Calculated properties

DFT-LDA run on F4InSc [C2/c], Hg atom occupying an In lattice site, site fraction 1/6 finished: total magnetization of the cell = 0.941 μB, largest on-site spin moment = 0.406 μB
HSE run on GaI5Na4 [C2/m], (1 0 0) surface, thickness t = 13.1 Å finished: E_vac − E_VBM = 5.54 eV
GGA-PBEsol run on Ga2Al4P3Sb3 [P-4m2], In substituting for Ga, 25% In finished: calculated maximum gap around the Fermi energy = 0.286 eV, calculated E_gap (HOMO-LUMO) = 0.286 eV
DFT-LDA run on In6MgSn2 [P-3m1], (10-10) surface, thickness t = 9.0 Å finished: surface energy γ = 0.45 J m-2
HISS run on Be2SSe4Zn3 [I-4m2], (1 0 0) surface, thickness t = 3.8 Å finished: conduction band minimum below the vacuum level = 2.50 eV
OFR2 run on CdMg3O8Sn2 [Imm2], neutral Cd on the Mg site (4-fold site), 28 atoms per supercell finished: calculated maximum gap around the Fermi energy = 2.029 eV, calculated E_gap (HOMO-LUMO) = 2.029 eV
HSE run on Ir3Rh2 [I4/mmm], Cu substituting for Rh, 1 in 10 finished: substitution energy E_sub = 0.51 eV
GAM run on TiGe [Cmcm], (001) surface, 12.8 Å film (remark: doubtful: it includes the strain energy of another functional's geometry) finished: surface energy γ = 1.50 J m-2